| Compound | Space group | System | Method | Electronic DOS in a window of about ±0.2 eV centered on the Fermi energy [states/eV per atom] |
|---|---|---|---|---|
| ordered Zr0.5Ti0.5Te2 | P2/m | pressure: 1.5 GPa | HSE06+D3(BJ) | 0.239 |